Calculations on tetrakis(dimethylamido)hafnium adsorbed on a full inhibitor layer of 1,2-ethanedithiol (bound by ethanedithiol + OH* → C2H5S2* + H2O; 3.3 per nm²) on amorphous HfO2 surface bearing 6.7 OH groups per nm² (1.19 nm² cell, gas at 10 Pa) with transition-state theory on r2SCAN+rVV10 (remark: not checked against measurements; one patch of a glass that a learned potential made; with estimated vibrations) yield a log10 of the equilibrium fractional coverage of the molecular (non-dissociated) precursor state at 250 °C, ignoring its reactions of -8.8.
Calculations on the reaction [C8H17O3P]H* + MoCl5 → [C8H17O3P]MoCl4* + HCl at a full inhibitor layer of octylphosphonic acid (bound by OctPO3H2 → PC8H18O3* + ½ H2; 5.9 per nm²), less one molecule per cell, on bare Mo(110) (1.54 nm² cell) with optB88-vdW//r2SCAN+rVV10 (remark: not checked against measurements; a higher saddle may lie on the way; from a constrained structure, not a true saddle; the reference layer relaxed to a lower form) yield a transition-state energy relative to the separated reactants of 0.06 eV.
With optB88-vdW//r2SCAN+rVV10, we obtain for the reaction [C3H7O]* + HfCp(NMe2)3 → NMe2* + [C3H7O]Hf(C5H5)(NMe2)2 (HfCp(NMe2)3 = (cyclopentadienyl)tris(dimethylamido)hafnium) at a full inhibitor layer of isopropanol (bound by iPrOH → C3H7O* + ½ H2; 3.4 per nm²) on clean Cu(111) surface (1.48 nm² cell) (remark: not checked against measurements; an unconfirmed saddle) a transition-state energy relative to the separated reactants of 0.99 eV and an activation barrier from the adsorbed state of 1.85 eV.
With optB88-vdW//r2SCAN+rVV10, we obtain for the reaction [C4H9S]* + MoO2Cl2 → Cl* + [C4H9S]MoO2Cl at a full inhibitor layer of butanethiol (bound by BuSH → C4H9S* + ½ H2; 5.7 per nm²), less one molecule per cell, on Ru(0001)-(2×2)-O (0.25 ML, hcp sites) (1.76 nm² cell) (remark: not checked against measurements; the reference layer relaxed to a lower form; the top may be a constrained point on the way into the layer) a transition-state energy relative to the separated reactants of -0.01 eV.
With transition-state theory on optB88-vdW//r2SCAN+rVV10, we obtain for the reaction Zr(NMe2)4 → Zr(NMe2)3* + NMe2* (Zr(NMe2)4 = tetrakis(dimethylamido)zirconium) at a full inhibitor layer of butanethiol (bound by BuSH → C4H9S* + ½ H2; 6.1 per nm²) on clean W(110) surface (1.48 nm² cell, gas at 10 Pa) (remark: not checked against measurements; a surface atom is drawn up, over an unknown barrier; from a constrained structure, not a true saddle; with estimated vibrations) a common logarithm of the forward reaction rate coefficient (per second, from the adsorbed state) at 250 °C of -72.7.
With HSE06-D3(BJ)//r2SCAN+rVV10, we obtain for the reaction N-H* + CCTBA → N-Co2(CO)6(C6H10·H)* (with further changes of bonds; CCTBA = dicobalt hexacarbonyl tert-butylacetylene) on amorphous Si3N4 with 4.3 NH2 and 4.3 NH per nm² (1.16 nm² cell) (remark: r2SCAN+rVV10 missed its lab check on barriers; a higher saddle may lie on the way; a lower path may exist; its edge-sharing tetrahedra may be unusually reactive; one patch of a glass that a learned potential made; the slab has a lower form) a transition-state energy relative to the separated reactants of 1.17 eV.
With optB88-vdW//r2SCAN+rVV10, we obtain for the reaction O-[C3H9Si]* + AlHMe2 → O-AlHMe* + [C3H9Si]Me (AlHMe2 = hydridodimethylaluminium) at a full inhibitor layer of (dimethylamino)trimethylsilane (bound by SiMe3(NMe2) + H* → SiC3H9* + C2H7N; 0.7 per nm²) on SiOCH, modeled as methylated amorphous SiO2 with 2.8 Si-CH3 and 1.4 OH per nm² (1.45 nm² cell) (remark: not checked against measurements; one patch of a glass that a learned potential made; the slab may have a lower form) a transition-state energy relative to the separated reactants of 0.43 eV, an activation barrier from the adsorbed state of 1.35 eV, a final-state energy with products adsorbed, relative to reactants at infinite separation of -0.83 eV and a reaction energy including product desorption, relative to the separated reactants of -0.35 eV.
With rev-vdW-DF2//r2SCAN+rVV10, we obtain for Mo(CO)6 adsorbed on a full inhibitor layer of 2,2,6,6-tetramethyl-3,5-heptanedione (enol) (bound by Hthd → C11H19O2* + ½ H2; 1.7 per nm²) on bare TiN(100) slab (1.78 nm² cell) (remark: not checked against measurements; its electronic state is in doubt) an adsorption energy for molecular (undissociated) adsorption, negative if favourable of -0.40 eV.